Calculated properties

| Compound | Symmetry | Case | Method | Remark | Result |
|---|---|---|---|---|---|
| CuMgCa | Pbcm | (100) face, 17.1-Å-thick slab | vdW-DF2 | - | density of states within about 0.2 eV of the Fermi level 0.592 states/eV per atom |
| Cr2CoSe4 | C2/m | - | DFT (PBEsol) | - | density of states within about 0.2 eV of the Fermi level 0.491 states/eV per atom; spin polarisation near the Fermi level 33.57 %; largest spin moment on one atom 2.818 μB |
| VTi2WC4 | - | slab model of the (11-20) surface, t ≈ 8 Å, outermost Ti atoms replaced with Nb | r2SCAN meta-GGA | - | density of states within about 0.2 eV of the Fermi level 0.443 states/eV per atom |
| WNb2 | I4/mmm | (001) face, 4.9-Å-thick slab | HSE06 hybrid DFT | doubtful | density of states within about 0.2 eV of the Fermi level 0.727 states/eV per atom |
| InHfSc2 | P4/mmm | (110) face, 9.2-Å-thick slab | HSE03+SOC | - | density of states within about 0.2 eV of the Fermi level 0.821 states/eV per atom |
| SrCuGe | I41md | (110) surface, 4.6 Å film | DFT (PBEsol) | - | density of states within about 0.2 eV of the Fermi level 0.463 states/eV per atom |
| CuNb2 | I4/mcm | - | HSE06 hybrid DFT | - | density of states within about 0.2 eV of the Fermi level 0.631 states/eV per atom |
| Ti8Si | I4/mmm | (100) face, 12.9-Å-thick slab | N12 | - | density of states within about 0.2 eV of the Fermi level 1.319 states/eV per atom |
| AgPt2Mg6 | P-3m1 | (10-10) face, 4.0-Å-thick slab | r²SCAN+SOC | doubtful | density of states within about 0.2 eV of the Fermi level 0.384 states/eV per atom |
| YAu2In | P63/mmc | - | DFT (PBEsol) | - | density of states within about 0.2 eV of the Fermi level 0.481 states/eV per atom; shear modulus (Hill average) 38.93 GPa; Young's modulus (Hill average) 104.3 GPa; elastic constant C11 164.5 GPa; elastic constant C12 95.23 GPa; elastic constant C13 69.61 GPa |
| Au2SbTe | R-3m | (11-20) face, 4.0-Å-thick slab | r²SCAN+SOC | doubtful | density of states within about 0.2 eV of the Fermi level 0.370 states/eV per atom |
| 1T'-tungsten ditelluride | P2_1/m | 2D form, 2 monolayers | rVV10 | - | density of states within about 0.2 eV of the Fermi level 0.189 states/eV per atom |